thortveitite (Sc₂Si₂O₇), ε_biax = -3% in the (001) plane by DFT (PBEsol) -> calculated Eg 4.46 eV